Computed values

Crystal & Symmetry & System & Method & Remark & Result \\
\hline
isolated Bi adatom on H-passivated Si(111) with one H per top-layer Si atom & - & unreacted with the surface & DFT-PBEsol & the same calculation in r2SCAN+rVV10 missed its lab check; rests on an intact structure that is metastable against reacting with the surface & adatom adsorption energy vs. free atom, sign chosen so that positive means bound 0.15 eV \\
isolated slab with 5 metal-atom layers built from bulk antipolar Pbca Hf0.5Zr0.5O2 in the (201) orientation & - & indexed on a 10.0 × 5.2 × 5.1 Å cell, Hf and Zr in alternate planes, bare & r²SCAN+rVV10 & the same calculation in HSE06 missed its lab check; it may have no barrier to the lower form; only metastable; the k-mesh can miss a band edge & ionization energy from the bulk VBM at the surface with the higher vacuum level 7.07 eV; bulk-referenced ionization potential on the side with the lower vacuum level 6.74 eV \\
amorphous In-Ga-Zn-O (In:Ga:Zn = 1:1:4) & - & Zn atom (bonded to 4 O; 3.28 Å from the defect) at interstitial H (charge +1; as a hydroxyl; nearest metals Zn at 2.4 Å, Ga at 2.5 Å, Zn at 2.7 Å, Zn at 2.7 Å and Zn at 2.7 Å) & DFT-r2SCAN & such values missed their lab check; a learned potential made the glass; includes a lasting rearrangement of the glass & ⁶⁷Zn NMR quadrupolar coupling parameter C_Q -18.4 MHz; EFG asymmetry parameter η 0.85 \\
polar orthorhombic (Pca21) HfO2 with Al on 12.5% of the cation sites and F on 6.25% of the anion sites & - & stress-free, one quasi-random Hf28Al4O60F4 cell, single domain, axis 1 the long one and 3 along the polarization as counted from fluorite & DFT-PBEsol & not checked against measurements; a more distorted form of the stress-free polar phase is lower & piezoelectric tensor element e33 -1.53 C m⁻²; piezoelectric tensor element e31 -2.93 C m⁻²; piezoelectric tensor element e32 -1.84 C m⁻²; piezoelectric tensor element e15 -0.55 C m⁻²; piezoelectric tensor element e24 0.49 C m⁻² \\
Ga-substituted Al0.67Sc0.33N in the layered hexagonal phase, kept flat, with Ga at 16.7% cation-site occupancy & - & clamped to the wurtzite phase's (0001) plane at 0% biaxial strain, one quasi-random Al24Sc16Ga8N48 cell & r²SCAN+rVV10 & the same calculation in HSE06 missed its lab check & calculated electronic band gap (counting any defect levels) 1.94 eV \\
aqueous [In(C2H3O2)(OH)(H2O)4]⁺ & - & octahedral, singlet, ligand bound by 1 carboxyl O; ligand, in any protonation state: acetate & ωB97M-V/SMD//B3LYP-D4 with 12 explicit outer waters & - & Σq_IAO(outer H2O) 0.38 e \\
Zr in place of Ti at the 180° domain wall on (100) in tetragonal PbTiO3 & - & with a and b clamped to SrTiO3, charge 0, defect at (0.5, 0.5, 0.5) of the non-polar parent's cell, one defect per 145 Å² of wall & LDA on r²SCAN+rVV10 geometries & not checked against measurements & E_bind (defect–wall, positive when attractive) 0.091 eV; abs(ΔE) between the two domains 0.001 eV \\
ZnInGaO4 & R3m, no. 160 & point defect Er_Zn, ordered model, charge +1, no free-carrier scattering, 1e20 defects/cm³ & HSE06 (partly with r²SCAN force constants) + T-matrix and Boltzmann transport & the same calculation in r2SCAN missed its lab check on dopants that give free carriers; the defect's scattering is probably a little low; the real, disordered material conducts heat much less well & mean inverse phonon lifetime at 0.5 THz from defect-induced force-constant changes alone 0.021 ns⁻¹; mean inverse phonon lifetime at 1 THz from defect-induced force-constant changes alone 0.27 ns⁻¹; mean inverse phonon lifetime at 1.5 THz from defect-induced force-constant changes alone 1.8 ns⁻¹; mean inverse phonon lifetime at 2 THz from defect-induced force-constant changes alone 4.5 ns⁻¹; mean inverse phonon lifetime at 3 THz from defect-induced force-constant changes alone 43 ns⁻¹; mean inverse phonon lifetime at 4 THz from defect-induced force-constant changes alone 16 ns⁻¹ \\
NiAl & Pm-3m & dissolved Rh, rich limits set by the pure elements or spontaneous vacancies, ignoring other compounds & PBEsol on r²SCAN geometries & the same calculation in r2SCAN missed its lab check & activation energy for Ni-vacancy-mediated diffusion at equilibrium under Ni-rich conditions, referenced to the most stable site 4.17 eV; activation energy for Ni-vacancy-mediated diffusion at equilibrium under Al-rich conditions, referenced to the most stable site 3.05 eV \\
Bi4I & C2/m, no. 12 & r2SCAN structure, axes b < c < a & r²SCAN+SOC + Boltzmann transport with a constant mean free path & not checked against measurements; without dispersion, so weakly bound layers or chains may lie too far apart & orbital contribution to the transverse MR ratio (3-axis avg., B·λ = 100 T·nm) 3.9 %; orbital contribution to the transverse MR ratio (3-axis avg., B·λ = 1000 T·nm) 110 %; orbital LMR at B × MFP = 100 T nm (mean of three axes) 2.3 %; orbital LMR at B × MFP = 1000 T nm (mean of three axes) 51 % \\
glassy In2O3 & - & O atom (bonded to 3 In; 2.37 Å from the defect) at interstitial H (charge -1; as H on metal; nearest metals In at 1.8 Å, In at 2.0 Å, In at 2.5 Å, In at 3.3 Å and In at 3.7 Å) & HSE06 on r²SCAN geometries & such values missed their lab check; a learned potential made the glass; usually not the lowest form at this charge & ¹⁷O quadrupole coupling C_Q (eQV_zz/h) 6.05 MHz \\
zinc blende GaAs & - & point defect Pt_Ga, net spin 0 μB at charge -1 and 1 μB at charge -2 & DFT-HSE06 & the spin is unsure; a lower electronic state was found; such energies were too low in their lab check & vertical electron photoionization energy of the defect in charge state -2 0.42 eV; classical (Franck-Condon) emission energy for radiative hole capture at charge -2 0.93 eV \\
CoSi2 & Fm-3m, no. 225 & fluorite-type structure, under a constant hydrostatic pressure of 4 GPa, in tension along [111], other stresses relaxed, stress and strain counted from the hydrostatic state & DFT-r2SCAN & the structure may change to another form before the highest stress; past the first instability in r2SCAN & ΔH at tensile strain ε = 25% 352.3 meV atom⁻¹; ΔH at tensile strain ε = 27.5% 416.8 meV atom⁻¹; ΔH at tensile strain ε = 30% 483.5 meV atom⁻¹; ΔH at tensile strain ε = 32.5% 551.4 meV atom⁻¹; ΔH at tensile strain ε = 35% 618.6 meV atom⁻¹; ΔH at tensile strain ε = 37.5% 682.1 meV atom⁻¹ \\
Pd/1H-MoS2 monolayer with one upper-face S monovacancy (one Pd atom, no substrate) & - & - & HSE06+rVV10 on r²SCAN+rVV10 geometries & not checked against measurements & through-sheet diffusion barrier from above, starting at the landing site 5.78 eV; Eb(bottom→top) through the sheet, referenced to the landing site 3.74 eV \\
gas-phase reaction Co(OAc)2 → Co(OAc) + OAc & - & - & ωB97M-V//PBE0-D3(BJ) & not checked against measurements & bond dissociation enthalpy at 298 K 478.3 kJ mol⁻¹; reaction free energy at 298 K and 1 bar 425 kJ mol⁻¹; reaction free energy at 500 K and 1 bar 386 kJ mol⁻¹; reaction free energy at 700 K and 1 bar 348 kJ mol⁻¹ \\
W2C & P-31m, no. 162 & interstitial Si diffusion & PBEsol on r²SCAN geometries & not checked against measurements & migration barrier within the (001) plane 1.31 eV; activation energy for migration in three dimensions 2.34 eV; highest saddle-point energy along the Si diffusion path relative to bulk Si 5.18 eV \\